DFT results

The reaction Mo(CO)6 → Mo(CO)5* + CO on 4H-SiC(0001), with one OH on each top Si atom (0.98 nm² cell) was studied in r2SCAN+rVV10 (remark: on the hexagonally stacked one of this polytype's two terraces), where its Bader net atomic charge of the reacting O at the saddle point equals -1.46 e, its Bader net atomic charge of the reacting Mo at the saddle point equals 1.39 e and its Bader net atomic charge of the reacting C at the saddle point equals 1.17 e.
Within ωB97M-V/SMD//B3LYP-D4, HF2⁻-induced splitting of Si(CH3)2(NH2)-NHSiH3 (SiCN model cluster) at its Si–N bond under aqueous conditions (associative pathway, 3 additional explicit waters, etchant concentration 1 mol/L) (remark: this method missed its lab check; the change with temperature is unreliable; probably overstates the barrier, as another protonated group would leave first; ωB97M-V's Si-N barriers are far below those from measured etch rates) is found to have a largest free energy barrier at 80 °C measured from the reactants or any preceding minimum of 80.3 kJ mol⁻¹ and a log10 of the pseudo-first-order Eyring rate constant per bond in s⁻¹ at 80 °C and 1 mol/L etchant of 1.0.
A Mo atom (in ClMoO2; bonded to 2 O and Cl, and to O and F of the surface) of reacted MoO2Cl2 (split into ClMoO2 (on F, O and Zn) and Cl (on Zn)) on fluorinated wurtzite ZnO(10-10), with 11.9 F per nm² (coverage 0.75 × 10¹⁴ cm⁻²) was studied in r2SCAN ΔSCF on r2SCAN+rVV10 geometries (remark: not checked against measurements; the surface is metastable, as it has a lower form; other products may be lower; functionals disagree widely; less sure for a transition metal in a compound), where its Mo 3d5/2 core-level shift excluding final-state screening (vs. Mo coordinated to 2 O and 2 Cl in MoO2Cl2 gas) equals 1.27 eV.
The etch step (*Si)(*SiH)SiF2 + HCl(g) → (*Si)SiClF2 + *SiH2 (HCl breaking the Si-Si chain bond; once the site has reacted with 1 HF) on Si(110) with a single hydrogen atom chemisorbed on each first-layer silicon atom (1.25 nm² surface cell) was studied in transition-state theory on HSE06-D3(BJ)//r2SCAN+rVV10 with a ωB97M-V cluster correction (remark: r2SCAN+rVV10 missed its lab check on barriers), where its log10(r/s⁻¹) for barrier crossing per vacant site from the gas at 1 Torr and 25 °C equals -20.7, its log10(r/s⁻¹) for barrier crossing per vacant site from the gas at 1 Torr and 250 °C equals -10.6, its log10(r/s⁻¹) for barrier crossing per vacant site from the gas at 1 Torr and 600 °C equals -5.1, its log10 of the rate constant in s⁻¹ for reaction from the adsorbed state at 25 °C equals -14.3 and its log10 of the rate constant in s⁻¹ for reaction from the adsorbed state at 250 °C equals -3.1.